According to r2SCAN+rVV10, averaged at 300 K, ordered InSe0.5S0.5 in Pmma has a mean hole effective mass mh* of 0.33 m0.
At the r2SCAN+rVV10, averaged at 300 K level, α-I2Zr in P21/m shows a mean hole effective mass mh* of 0.894 m0.
At the a calculation of effective masses (r2SCAN on HSE06's structure, without spin-orbit coupling) level, CaN2Ti in P4/nmm shows a mean hole effective mass mh* of 0.59 m0, an electron effective mass for density of states calculations of 1.12 m0, an effective electron mass mn* in the direction of lowest mass of 0.23 m0, an energy separation to the next conduction band at the CBM of 1.72 eV, a density of states effective mass of holes mdh of 1.26 m0 and a hole effective mass in the lightest direction of 0.44 m0.
At the r2SCAN+rVV10, averaged at 300 K level, CuRbSe4Y2 in Cmcm shows a mean hole effective mass mh* of 0.73 m0.
At the r2SCAN+rVV10, averaged at 300 K level, AgFeSe2 in Pmc21 shows a mean hole effective mass mh* of 0.88 m0.
According to r2SCAN, averaged at 300 K, CaSnN2 in P63/mmc has a mean hole effective mass mh* of 0.81 m0.
At the a calculation of effective masses (r2SCAN on HSE06's structure, without spin-orbit coupling) level, CuSi2P3 in Cc shows a mean hole effective mass mh* of 0.60 m0, an electron effective mass for density of states calculations of 0.80 m0, an effective electron mass mn* in the direction of lowest mass of 0.17 m0, a m*e along the heaviest axis of 4.98 m0, an energy separation to the next conduction band at the CBM of 0.74 eV and a density of states effective mass of holes mdh of 1.33 m0.
At the r2SCAN+D4, averaged at 300 K level, HfSSe2 in P21/m shows a mean hole effective mass mh* of 1.08 m0.
According to r2SCAN, averaged at 300 K, Ba2LaAg5S6 in C2/m has a mean hole effective mass mh* of 1.37 m0.
At the r2SCAN+rVV10, averaged at 300 K level, SrPb3GeSe5 in R3m shows a mean hole effective mass mh* of 0.32 m0.
At the r2SCAN+rVV10, averaged at 300 K level, β-Cu2HgI4 in I-42m shows a mean hole effective mass mh* of 1.06 m0.
At the r2SCAN, averaged at 300 K level, CdP2SrZn in P21/m shows a mean hole effective mass mh* of 0.40 m0.